Computed values

| formula | space group | case | theory | result |
|---|---|---|---|---|
| Co4Pt3 | I4/mmm | - | r²SCAN | formation energy per atom -0.06 eV/atom |
| LiYS2 | R-3m | (10-17) surface | r2SCAN+rVV10 | surface energy γ 0.64 J/m2 |